Formula; Space group; lab value; Theory; ΔEf [eV per atom]
chalcopyrite CuGaSe2; I-42d; formation enthalpy -316.6 kJ/mol; HSE06; -0.64
trigonal RbPbSnH; P3m1; -; r²SCAN+rVV10; -0.19
orthorhombic PtSbSe; P2_12_12_1; -; r2SCAN; -0.40
trigonal PbTaSbO6; P312; -; r2SCAN; -2.11